Calculated properties

rev-vdW-DF2 on r2SCAN+rVV10 geometries predicts that the reaction Ta-O + HBr → Ta-Br + H-O of one molecule with one Ta-O bond in Ta₂O₅ (amorphous) (for one representative 1.93 Å Ta–O bond, attacked Ta coordinated by 5 O, leaving O by 2 Ta, Ta–O–Ta angle 135°) (remark: the same calculation in r2SCAN+rVV10 missed its lab check on reaction energies; a learned potential made the glass; other bonds change too; the search is unsure in glasses with a metal; the molecule falls apart with next to no barrier; the attacked bond doesn't fully break; includes a lasting rearrangement of the glass) has an energy of reaction from the separated gas molecule and glass, negative when energetically favored of 1.75 eV.
r2SCAN+rVV10//rev-vdW-DF2 gives the reaction CH4* → CH3* + H* on Al-terminated γ-TiAl(110) precovered with 4.4 Al(CH3) per nm² (1.37 nm² cell) (remark: the same calculation in rev-vdW-DF2 missed its lab check on clean surfaces' barriers; the slab's lower magnetic state isn't used) an activation barrier relative to the adsorbed reactant of 1.89 eV, a reverse Ea relative to isolated adsorbed products of 1.25 eV, a saddle-point energy with respect to the gaseous reactant of 1.74 eV and a coverage-induced shift of the transition-state energy from its clean-surface value, both relative to the gas phase of 0.33 eV.
rev-vdW-DF2//r2SCAN+rVV10 predicts that AlMe2(OiPr) adsorbed on bare GaN(10-10) (coverage 1.01 per nm², reacted: split into AlC4H10O (on Ga and N) and CH3 (on Ga), 1 Al-C bond opened) (remark: not checked against measurements; counts from the monomer, though the vapour can be largely dimers; other products may be lower) has an E_ads for reactive adsorption from the gas phase (negative if exothermic) of -3.72 eV.
rev-vdW-DF2 predicts that IrCl₃ adsorbed on Ir(111) already carrying 7.8 Cl adatoms per square nanometre (periodic surface cell of 1.03 square nanometres) (remark: this method missed its lab check on clean surfaces; the layer rearranges into a higher form than its reference, and a lower one may exist; an adsorbed state may be short-lived; it may split as it lands; the search may have missed a lower arrangement of the layer) has an adsorption energy relative to that on the clean surface (positive = destabilized) of 2.25 eV.